Simulation summary

With PBEsol, we obtain for Ni$_{5}$AuZn$_{6}$ intermetallic (Pmmm) (+1% uniaxial strain along [100]) an atomic volume of 12.1 Å³ per atom. With PBEsol, we obtain for WReO$_{6}$ (tungsten rhenium oxide) (P4/mmm) (-3.6% biaxial strain in the (001) plane, other dimensions held) an average DOS within approximately ±0.2 eV of the Fermi level of 0.158 states/eV per atom, a strain energy of 89.98 meV atom⁻¹ and an average in-plane stress (tensile positive) of -31.90 GPa. With LAK, we obtain for BaAg$_{2}$GeS$_{4}$ (I-42m) (+3% biaxial strain in the (001) plane, other dimensions held) an effective mass of electrons of 0.25 m_0. With PBEsol, we obtain for Si$_{5}$C$_{3}$Ge$_{2}$ (Cm) (+1.2% uniaxial strain along [001]) a distance from C to its farthest first-shell neighbor of 1.932 Å and a mean transverse strain ε$_{trans}$ of -0.280 %. Calculations on a 2D slab of ZrSn$_{2}$Te$_{6}$ (zirconium tin telluride) with LDA yield a mean nearest-neighbour (NN) spacing of 2.875 Å, a thickness d from the bottommost to the topmost atom of 3.591 Å, a lattice parameter along the a axis of 3.791 Å, a b-axis length of 21.67 Å and a ⟨d$_{NN}$⟩ (Te site, 3-fold coordination) of 2.898 Å. Calculations on GeSb$_{2}$Se$_{4}$ (R-3m) (+1.5% biaxial strain in the (0001) plane) with PBE yield an average DOS within approximately ±0.2 eV of the Fermi level of 0.308 states/eV per atom. With PBEsol, we obtain for CsRbSn$_{2}$I$_{6}$ (cesium rubidium tin iodide) (P4/mmm) an atomic volume of 46.6 Å³ per atom. With PBE, we obtain for Mg$_{4}$PbP$_{2}$Bi$_{2}$ (P4/mmm) an average DOS within approximately ±0.2 eV of the Fermi level of 0.595 states/eV per atom. Calculations on Pb$_{2}$SSe (Pmm2) with PBE yield a lattice parameter along the a axis of 4.323 Å, a b-axis length of 6.114 Å, a lattice constant c of 4.356 Å, a calculated density of 7.579 g/cm3, a mean nearest-neighbour (NN) spacing of 2.980 Å and a minimum first-shell distance around S of 2.922 Å. Calculations on KRbSn$_{2}$O$_{3}$ (potassium rubidium tin oxide) (R-3m) with LDA yield a calculated direct gap E$_{g}$,dir of 0.823 eV. With WC, we obtain for Li$_{2}$LuCl$_{5}$ (lithium lutetium chloride) (I4/m) (-0.75% uniaxial strain along [110]) a strain energy of 0.098 meV atom⁻¹ and a uniaxial tensile stress (negative in compression) of -0.190 GPa. With PET-OMat-S (machine-learned potential), we obtain for CoNi$_{2}$Al intermetallic (R3m) an isotropic shear modulus μ (Hill approximation) of 75.87 GPa, an E$_{VRH}$ of 197.1 GPa, an elastic constant C$_{11}$ of 274.9 GPa, an elastic constant C$_{12}$ of 114.7 GPa, an elastic constant C$_{13}$ of 87.05 GPa and an elastic constant C$_{33}$ of 344.7 GPa.